DFT results

GaIn<sub>5</sub>Se<sub>5</sub>S (space group Cm), two-dimensional (2D) nanosheet, 1 layer; PBE+D3(BJ); formation energy: -0.45 eV/atom
GaTiSb (space group Fdd2); PET-OMat-S (machine-learned potential); formation energy: -0.33 eV/atom
Zn<sub>4</sub>Cd<sub>3</sub>MgO<sub>8</sub> (space group Cm); PW91 (remark: doubtful: it includes the strain energy of another functional's geometry); formation energy: -1.46 eV/atom
Co<sub>3</sub>PdSi<sub>8</sub> (space group Cmmm); MACE-MPA-0 (machine-learned potential); formation energy: -0.41 eV/atom
CdZn<sub>4</sub>S<sub>4</sub>Se (space group Cm); DFT (PBE); formation energy: -0.76 eV/atom
NaLaOSe (space group R3m); RPBE (remark: doubtful: it includes the strain energy of another functional's geometry); formation energy: -2.03 eV/atom
Bi2Sb2S3TeSe2 (space group Cm); PET-OMAD-S+D3(BJ) (machine-learned potential); formation energy: -0.32 eV/atom
SrCa3Pd4In2 (space group P1); DFT (r2SCAN); formation energy: -0.75 eV/atom
NiCoSbI (space group P3m1); DFT (PBE) (remark: doubtful: it includes the strain energy of another functional's geometry); formation energy: 0.27 eV/atom
YInN2 (space group P4/mmm); PET-OMAD-S (machine-learned potential); formation energy: -0.82 eV/atom
Zn4Te2SeS (space group P-42m); PBE+D3; formation energy: -0.57 eV/atom
SnSiO<sub>4</sub> (space group P2); DFT (PBEsol) (remark: doubtful: it includes the strain energy of another functional's geometry); formation energy: -1.95 eV/atom